First-principles data

Within SevenNet-0 (machine-learned potential), TaPd7 in I4/mmm is found to have a compression modulus of 168 GPa.

W4Ni in I4/m was studied in SevenNet-l3i5 (machine-learned potential), where its compression modulus equals 260 GPa.

Rb2MgBr2Cl2 in I4/mmm was studied in DFT (PBEsol), where its compression modulus equals 21 GPa.

double perovskite Ba2MnWO6 in Fm-3m was studied in MACE-MPA-0 (machine-learned potential) (remark: not the ground state), where its compression modulus equals 127 GPa.

MgHfPd2 in Fm-3m, cubic was studied in BLYP, where its compression modulus equals 121 GPa.

Within PET-OMat-S (machine-learned potential), Zr6CuZn in Pm-3, cubic is found to have a compression modulus of 94 GPa.

Within PET-MAD-S 1.6 (machine-learned potential), BaMoSe3 in Pm-3m, cubic is found to have a compression modulus of 65 GPa.

Within DFT-LDA, In2BiSb in P-4m2, tetragonal is found to have a compression modulus of 43 GPa.